Calculated properties

Q: What does CCSD(T)//ωB97X-D3(BJ) give for H⁻ formation from gaseous CH$_4$ by electron-induced ion-pair dissociation, leaving CH$_3$⁺ (remark: not checked against measurements)?
A: The thermochemical threshold energy at 0 K is 13.52 eV.